Computed values

Calculations on In1 N6 Sc2 Y3 (P3m1, no. 156) with DFT-PBEsol yield a ΔH<sub>f</sub> of -1.5 eV atom⁻¹.

Calculations on LaIrSi (P4/nmm) with BEEF-vdW yield a ΔH<sub>f</sub> of -0.9 eV atom⁻¹.

Calculations on S2 Sb2 Se1 (R-3m, no. 166) with rev-vdW-DF2 yield a ΔH<sub>f</sub> of -0.3 eV atom⁻¹.

Calculations on ordered NaGaS<sub>0.5</sub>Te<sub>1.5</sub> (P3m1, no. 156) with rVV10 yield a ΔH<sub>f</sub> of -0.2 eV atom⁻¹.